{"formula": "Y₃Ga₂Ge₃", "sg": "I4cm, #108", "xc": "r²SCAN", "electron occupation of the 4s subshell per germanium atom": 1.3, "barycentre of the filled part of the Ge 4s band referenced to the Fermi energy [eV]": -8.38, "electron occupation of the 4p subshell per germanium atom": 2.9, "barycentre of the filled part of the Ge 4p band referenced to the Fermi energy [eV]": -2.50}
{"formula": "LiEuLuS₃", "sg": "C2/m, #12", "xc": "HSE06", "calculated bandgap energy [eV]": 0.93}